Computed values

[r2SCAN meta-GGA] orthorhombic Gd2TiO5 [Pnma, #62]: calculated density = 6.60 g/cm^3, energy relative to competing phases = -33 meV/atom, cohesive energy = 7.03 eV atom⁻¹